Computed values

[BEEF-vdW] PtPdTe4 [C2/m]: density of states within about 0.4 eV of the Fermi level = 0.449 states/eV per atom
[PBEsol+DMFT] V3Mn2Co [P4/mmm]: largest lasting moment of a d shell in the paramagnet = 0.700 μB, largest instantaneous moment of a d shell = 1.870 μB, mass enhancement of the quasiparticles = 1.740
[r2SCAN] Nb10Mo [C2/m], (001) surface, 12.3 Å film: surface energy = 2.5 J/m²
[HSE06] Hf5Rh4Cu [P4/mmm]: density of states within about 0.2 eV of the Fermi level = 0.550 states/eV per atom
[r2SCAN] RuSnSe [P21/c], (010) surface, 9.4 Å film: mean distance to the nearest neighbour = 2.459 Å, distance between the film's outermost nuclei = 8.281 Å, shortest distance between two atoms = 2.362 Å
[HSE06] MgLaNiAl, (110) thin film, ca. 8 Å thick, in the ordered crystal's own setting, outermost Al sites occupied by In: density of states within about 0.2 eV of the Fermi level = 0.565 states/eV per atom
[PBEsol] Nb4V2Mo3 [P-3m1], (10-10) face, 3.9 Å slab: surface energy = 2.9 J/m²
[HSE06] Y4As3Te [Pmmm], I substituting for Te, 1 in 4: density of states within about 0.4 eV of the Fermi level = 0.230 states/eV per atom
[r2SCAN] Ca3Mg7Zn4 [C2/m], In_Mg defect (3-fold site), 1 out of 21: substitution energy = -0.6 eV
[r²SCAN+D3(BJ)] Ta2ZnBr6 [C2/m]: formation energy = -1.0 eV per atom
[HSE06] KBC4N4 [I41/a]: theoretical widest gap near the Fermi level = 7.850 eV, theoretical gap between filled and empty levels = 7.850 eV
[HSE06] BaRh4Sn6 [I-42m], (001) surface, 9.6 Å film: theoretical band gap = 0.0 eV
[HSE06] TaNb9C5 [P3m1]: density of states within about 0.4 eV of the Fermi level = 0.259 states/eV per atom
[PBEsol+DMFT] NbFeCo4 [F-43m]: largest lasting moment of a d shell in the paramagnet = 2.483 μB, largest instantaneous moment of a d shell = 2.723 μB
[PBEsol] Ca2PtPd3Al4 [P-4m2], neutral Ca-on-Al antisite (site 3 of 3), 40-atom cell: density of states within about 0.4 eV of the Fermi level = 0.468 states/eV per atom
[r2SCAN] MgZr6Bi2 [P31m], neutral v_Bi defect, 27 atoms per supercell, pure elements as reference: formation energy = 3.9 eV
[r²SCAN+rVV10+SOC] CaAuAs [P-6m2], (11-20) surface, 10.8 Å film (remark: doubtful: it includes the strain energy of another functional's geometry): surface energy = 1.0 J/m²
[PBEsol] Mo2Zn [P-3m1]: formation energy = 0.1 eV per atom
[PBEsol] IrRh2Ni2Al5 [P4/mmm] (remark: without LO-TO splitting): highest zone-center phonon = 415 cm⁻¹
[HSE06] Ag3BiTe4 [C2/m], neutral Ag_Te defect (next to 5 Ag and 1 Bi), 24-atom host supercell: density of states within about 0.4 eV of the Fermi level = 0.345 states/eV per atom
[LDA] Ti5NbNi6Ag3 [Cm], far configuration: density of states within about 0.4 eV of the Fermi level = 0.897 states/eV per atom
[PBEsol] Sc5HfZn6 [Cmmm], (010) face, 7.0 Å slab: theoretical band gap = 0.0 eV
[PBEsol] In4AlP2Sb3 [Cm]: shear modulus (Hill average) = 25.76 GPa, Young's modulus (Hill average) = 66.42 GPa, Poisson's ratio (Hill average) = 0.289, Vickers hardness (empirical estimate) = 3.890 GPa, longitudinal speed of sound in a polycrystal = 4.102 km/s, transverse speed of sound in a polycrystal = 2.234 km/s
[MACE-MPA-0 (machine-learned potential)] WFePt2 [I4/mmm] (remark: without LO-TO splitting): highest zone-center phonon = 208 cm⁻¹